Calculated properties

According to B2GP-PLYP-D3(BJ)//ωB97X-D3(BJ), the gas-phase bond fission of CH<sub>2</sub>FCHF<sub>2</sub> yielding CHF<sub>2</sub>CHF + H (parent molecule: 1,1,2-trifluoroethane) (remark: not checked against measurements) has a bond dissociation energy at 0 K of 4.20 eV. At the CCSD(T)//ωB97X-D3(BJ) level, the gas-phase dissociation MoMeF5 → MoF5 + CH3 (remark: not checked against measurements; some of this molecule's thresholds have a large triples correction) shows a bond dissociation energy at 0 K of 1.09 eV. According to PBE0-D3(BJ)//ωB97X-D3(BJ), the gas-phase dissociation Ga(OMe)3 → Ga(OMe)2 + OCH3 (remark: not checked against measurements) has a bond dissociation energy at 0 K of 3.45 eV. According to PBE0-D3(BJ)//ωB97X-D3(BJ), the dissociation of gaseous AlH(NCO) into AlH and NCO (remark: not checked against measurements) has a bond dissociation energy at 0 K of 3.92 eV.